Simulation summary

t-HfO2(100) (space group P42/nmc) between N-terminated TiN(111) electrodes in short circuit, d = 8 cation planes, strain-clamped to the polar phase, pseudocubic (pc) setting, in-plane 4-fold axis along the polar phase's long axis, rock-salt TiN coherently strained to it, sharp single-domain model / PBEsol with a finer k-mesh on r2SCAN+rVV10 geometries (remark: not checked against measurements; an electrode reconstructed; an electrode reconstructed in the reference capacitor) / energy difference ΔE with respect to the equivalent polar-film capacitor 113 meV per formula unit